Simulation summary

Calculations on a neutral Te vacancy in Cu3InTe4 (space group P-4m2) with r2SCAN+rVV10 yield a vacancy-induced change in total magnetic moment of 0.00 Bohr magnetons.
Calculations on a neutral C vacancy in Hf6CN2 (space group P-31m) with DFT (r2SCAN) yield a vacancy-induced change in total magnetic moment of 0.00 Bohr magnetons.
Calculations on a neutral Fe-site vacancy in tetragonal Fe₂Ni₃ (space group I4/mmm) with DFT (r2SCAN) yield a vacancy-induced change in total magnetic moment of -2.1 Bohr magnetons.
With DFT (r2SCAN), we obtain for a neutral Mg vacancy in Mg6Ag3Cd (space group P21/m) a vacancy-induced change in total magnetic moment of 0.00 Bohr magnetons.